{"formula": "(Zn, W)-codoped t-ZrO2 (P42/nmc) with dopants on 6.25% and 6.25% of cation sites, respectively", "case": "fully relaxed, single Zr28Zn2W2O64 SQS", "xc": "r²SCAN+rVV10", "remark": "the tetragonal cell is distorted, and is tetragonal only on average", "average transverse effective charge Z*T of Zn [e]": 2.48, "average transverse effective charge Z*T of Zr [e]": 5.42, "average transverse effective charge Z*T of W [e]": 6.83, "average transverse effective charge Z*T of O [e]": -2.66}